DFT results

Compound	Symmetry	System	Functional	Remark	Binding energy (positive for attraction) [eV]
nickel monosilicide	Pnma, no. 62	arsenic–oxygen pair, where arsenic replaces silicon and oxygen is displaced from the center of a vacant nickel site,, MnP-type, 96-site supercell, pair separation 4.28 Å, lattice-site separation 3.93 Å, no common host neighbors, O coordinated by 3 Si	RPBE on rescaled r²SCAN geometries	not checked against measurements; may include binding to the vacancy beside O	0.011